ligand exchange V(N(CH₃)₂)4(g) + SiH₂Cl₂(g) → V(N(CH₃)₂)3Cl(g) + SiH₂ClN(CH₃)₂(g) by PBE0-D3(BJ)//ωB97X-D3(BJ) (remark: not checked against measurements; part of the path wasn't followed, so the barrier may be higher) → 298 K activation enthalpy for the doublet channel measured from the separated-reactant asymptote 20.7 kJ mol⁻¹